Calculated properties

Within HSE06@PBE, SnSi3 (R3m) is found to have a calculated band gap of 0.7 eV. Within GGA-PBE, Co2Si (Pnma) (ferromagnetic) is found to have a calculated band gap of 0.0 eV. In the lab, Co2Si (Pnma) shows a band gap of 0 eV (metallic, no gap). Pb3HfZr2O9 (P4/mmm) was studied in GGA-PBE, where its volume equals 15 Å³ per atom. Within SevenNet-0 (machine-learned potential), Sr2ZrSnS6 (P-3m1) (remark: without LO-TO splitting) is found to have a top optical phonon of 343 cm⁻¹. SnGe9Si6 (P3m1) ((0001) biaxial strain, ε = -2.4%) was studied in GGA-PBE, where its volume equals 22 Å³ per atom. Within TPSS, MoFeB8 (C2/m) (uniaxial [010] strain of -2.25%) is found to have a calculated band gap of 0.0 eV. Within r2SCAN meta-GGA, PbCdTe2 (R-3m) (uniaxial [0001] strain of -2.4%) is found to have a volume of 31 Å³ per atom. GaAlO3 (R32) (R32 site ordering, fraction of unlike pairs = 88%) was studied in BLYP (remark: doubtful: it includes the strain energy of another functional's geometry), where its energy relative to the R3c order equals 13.36 meV/atom. Within AM05+U, CuGaSSe (Cc) ((100) biaxial strain, ε = -2.4%) is found to have a hole mass (harmonic mean over directions) of 0.307 m_e, an energy relative to the unstrained cell of 10.84 meV/atom and a mean in-plane stress, positive in tension of -3.663 GPa. Within SevenNet-l3i5 (machine-learned potential), CdMnSeTe (Cm) (-0.5% biaxial strain in the (001) plane) is found to have a volume of 30 Å³ per atom. Within MS2, CuAlAsBr (I2_12_12_1) ((001) biaxial strain, ε = -1.6%) is found to have a calculated smallest direct gap of 1.529 eV. tetragonal WSi2 ((001) biaxial strain, ε = -2.4%) was studied in DFT-LDA, where its calculated band gap equals 0.0 eV. In experiments on WSi2 (hexagonal, P6222), the band gap is 0.4 eV (film, from temperature dependence of resistivity, resistivity versus temperature). Within DFT-LDA, antifluorite K2Te (sheared by +6.75% between the [001] and [110] axes) is found to have a mean distance to the nearest neighbour of 3.368 Å, a shortest distance from K to its first shell of neighbours of 3.368 Å and a longest distance from K to its first shell of neighbours of 3.481 Å. Within PET-MAD-S 1.6 (machine-learned potential), Na6SbBi (P-6m2) (uniaxial [0001] strain of -1%) is found to have a lowest optical phonon at the zone centre (negative if imaginary) of 37.29 cm⁻¹. Within MACE-MPA-0 (machine-learned potential), Zr3TaTi4Si8 (Pmm2) is found to have an energy of formation of -0.5 eV per atom. Within GGA-PBEsol, Fe3C (Pnma) (-0.8% biaxial strain in the (001) plane) is found to have a calculated band gap of 0.0 eV. In the lab, unstrained Fe3C (Pnma) shows a band gap of 0 eV (a metal, no gap).